Simulation summary

## amorphous InGaZnO4 of low density (4.75 g/cm³), Ga atom (neighbours O at 1.85, 1.88 and 1.90 Å; H at 1.53 Å; nearest metal Ga at 2.97 Å; 1.53 Å from the defect) at interstitial H (charge -1; as H on metal; nearest metals Ga at 1.5 Å, In at 3.0 Å, Ga at 3.2 Å, Ga at 3.4 Å and Ga at 3.5 Å)
HSE06 on r²SCAN geometries results
remark: such values missed their lab check; a learned potential made the glass; usually not the lowest form at this charge
⁷¹Ga quadrupolar coupling constant C_Q: -32.3 MHz
electric field gradient asymmetry parameter: 0.28

## the reaction TiCpCl3* → TiCpCl2* + Cl* on Si-terminated C49-TiSi2(021) (axes a < c < b)
RPBE//rev-vdW-DF2 results
remark: DFT didn't follow the whole path
apparent activation barrier, referenced to the gas-phase reactant: 1.06 eV

## thermal ALD of NiSi2 on Si-terminated NiSi2(111) from Ni(tmeda)Cl2, then Si2H6, doses: 10 Pa for 2 s then 100 Pa for 10 s, with 5 s purges, tmeda: tetramethylethylenediamine
a mean-field microkinetic model on r²SCAN+rVV10//rev-vdW-DF2 (worse than guessing on published processes) results
remark: this model missed its lab check; growth from the precursor alone may be false; the model has no sink for the precursor's carbon, so any that stays limits growth; some by-products' volatility is assumed; the precursor may be bound too weakly, as this method favours another spin; saturation is unsure, as dense layers rebuild the surface; a dose's limit may be the assumed depth at some temperatures
low-temperature edge of the ALD window for temperatures scanned from 50 to 400 °C: 250 °C

## uncovered Cu(111) compared with a SiOCH surrogate, methylated amorphous SiO2 carrying 2.8 Si-bound CH3 and 1.4 OH per nm², initial uptake of RuO4 after the inhibitor butanethiol (100 Pa; a layer with a one-molecule gap in each cell wherever it stays), precursor at 10 Pa
transition-state theory on optB88-vdW//r²SCAN+rVV10 (no better than guessing on published processes) results
remark: r2SCAN+rVV10 missed its lab check on sticking probabilities; first steps on ideal surfaces, not a film's selectivity; one patch of a glass that a learned potential made; the slab may have a lower form; this approach missed its lab check on selectivity; uptake on Cu(111) may be too high; uptake on SiOCH may be too low
log10 of the uptake rate ratio of Cu(111) to SiOCH at 150 °C: 12.0
log10 of the uptake rate ratio of Cu(111) to SiOCH at 250 °C: 10.5